{"formula": "BaHfP2", "sg": "C2/m", "xc": "vdW-DF3-opt1", "atomic volume [A^3/atom]": 23.9}